DFT results

According to LAK on r²SCAN geometries, an H atom (neighbours Zn at 1.77 Å (which has 4 O), In at 1.84 Å (4 O); nearest O at 2.38 and 2.39 Å) at an O vacancy holding one H (charge 0; as H on metal; the missing O was bonded to 2 In and 2 Zn; nearest metals In at 2.0 Å, Zn at 2.1 Å, In at 2.2 Å, Zn at 2.3 Å and Zn at 3.0 Å) in amorphous In-Zn oxide (In:Zn = 1:1) (remark: not checked against measurements; a learned potential made the glass; it may ionize in a larger cell; this form is never the stable one in HSE06) has an isotropic ¹H hyperfine coupling of 17.6 MHz, a principal ¹H hyperfine value (smallest in size) of 16.6 MHz, a principal ¹H hyperfine value (middle in size) of 17.1 MHz and a principal ¹H hyperfine value (largest in size) of 19.1 MHz. According to ωB97M-V//ωB97X-D3(BJ), the EI fragmentation CF3CHFCHF2 + e⁻ → [CF3]⁺ + CHF2CHF + 2e⁻ (gas phase) (parent molecule: 1,1,1,2,3,3-hexafluoropropane) has a thermochemical threshold energy at 0 K of 12.98 eV.